Q: What does HSE06 give for polar o-ZrO₂ co-doped on the cation sublattice with Sc (3.12%) and V (3.12%) (no applied stress, one SQS realization with cell contents Zr₃₀ScVO₆₄) (remark: not checked against measurements)?
A: The calculated band gap Eg (counting any defect levels) is 3.48 eV.

Q: What does transition-state theory on HSE06-D3(BJ)//r²SCAN+rVV10 give for the reaction N-[C4H8O]* + Mo(NtBu)2(NMe2)2 → N-Mo(NtBu)2(NMe2)* + [C4H8O]NMe2* (Mo(NtBu)2(NMe2)2 = bis(tert-butylimido)bis(dimethylamido)molybdenum) at a full inhibitor layer of butanal (bound by butanal → C4H8O*; 0.9 per nm²) on amorphous Si3N4 with 4.3 NH2 and 4.3 NH per nm² (1.16 nm² cell, gas at 10 Pa) (remark: not checked against measurements; crowded by its periodic images; from a constrained structure, not a true saddle; its edge-sharing tetrahedra may be unusually reactive; one patch of a glass that a learned potential made; the slab has a lower form; with estimated vibrations)?
A: The log10 of the rate constant from the adsorbed state in s⁻¹ at 250 °C is -42.0.

Task: estimate the PBEsol + Landauer transport result for the asymmetric 19.1° tilt grain boundary about [111], (-1 5 -4)/(-1 2 -1) in fcc Cu (remark: the same calculation in r2SCAN missed its lab check; a lower structure may exist; may depend on the cell's size; may not be converged).
Answer: ASR (area-specific resistance) 0.147 fΩ m², mean electron reflectance with the (-1 5 -4) grain as the incident side 15.7 %, mean electron reflectance with the (-1 2 -1) grain as the incident side 13.2 % and Landauer conductance per unit area 0.9816 ×10¹⁵ S/m²

Q: What does r²SCAN on r²SCAN+rVV10 geometries give for a surface Si atom (bonded to 3 O, and to N of the adsorbate; 1.7 Å below the adsorbate-free surface's top heavy atom) beside the adsorbed product of the step OH* + aniline → NHPh* + H2O on SiO₂ (amorphous, 4.1 surface OH per nm²) (at a coverage of 0.69/nm²) (remark: one small patch, and a learned potential made the glass; the surface is metastable, as it has a lower form; the product may have lower forms)?
A: The Bader charge on Si in the ground state is 3.20 e and the Q_Bader of Si (final state, incl. core-hole charge) is 3.40 e.

Q: What does ωB97M-V//r²SCAN+rVV10 give for the reaction LaCl3* → La vacancy + LaCl3(g) at a top La atom (originally bonded to 9 F) on LaF₃ (0001) (1.33 nm² surface cell) (remark: not checked against measurements)?
A: The energy change on desorption of the etch product is 7.21 eV.

Q: What does rev-vdW-DF2 on r²SCAN+rVV10 geometries give for the reaction Si-N + H2O → Si-OH + H-N of one molecule with one Si-N bond in a-Si₂N₂O (one site selected as typical, initial bond length 1.75 Å, attacked Si linked to 1 O and 3 N, leaving-group N to 3 Si at 87° and 134° to the bond being broken) (remark: barely checked against measurements; a learned potential made the glass; other bonds change too; probably about 0.2 eV too low, to judge by coupled cluster on molecules; includes the molecule's move from another atom, where it may react more easily; the attacked bond doesn't fully break)?
A: The ETS − E(lowest state of the molecule beside the bond) is 2.18 eV.

Q: What does r²SCAN with half a core hole give for an O atom (neighbours Ga at 1.97 Å (which has 5 O), Zn at 2.11 Å (5 O), In at 2.16 Å (5 O), In at 2.33 Å (4 O); 3.54 Å from the defect) at an O vacancy (charge 0; the missing O was bonded to 2 In, 1 Ga and 1 Zn; nearest metals In at 1.9 Å, Zn at 2.0 Å, Ga at 2.0 Å, In at 2.1 Å and Zn at 3.3 Å) in amorphous InGaZnO₄ (broadening of 1 eV, energy axis shifted so the ZnO peak matches experiment) (remark: such values missed their lab check; a learned potential made the glass)?
A: The O K-edge absorption threshold (taken at a cross-section of 0.25 Mb) is 531.76 eV, the O K-edge XAS centroid (528–548 eV) is 538.54 eV, the O K-edge XAS peak position (1st of 3 peaks) is 534.8 eV, the E_peak (O K-edge XAS, 2nd of 3 peaks) is 541.9 eV and the E_peak (O K-edge absorption, peak 3 of 3) is 545.1 eV.

Q: What does optB86b-vdW on r²SCAN geometries give for vacancy-assisted W migration in hexagonal NbN (niobium nitride) (P-6m2) (substitutional on the Nb site, paired with a Nb vacancy, chemical potentials limited by the elemental phases or spontaneous vacancy formation, competing compounds neglected) (remark: the same calculation in r2SCAN missed its lab check; diffusion in real samples may be far faster)?
A: The Ea for diffusion, equilibrium cv, Nb-rich is 6.83 eV and the Ea for diffusion, equilibrium cv, N-rich is 4.16 eV.